First-principles data

monoclinic ordered MgBr₀.₅I₁.₅ (Pm), +3% [010] uniaxial strain by DFT (LDA) -> cell volume per atom 31.0 Å3/atom
rhombohedral Al1 Bi1 Li1 O6 Sc1 (R3), +3% [11̄00] uniaxial strain by DFT-PBEsol (remark: without LO-TO splitting) -> ω_max(Γ) 661 cm-1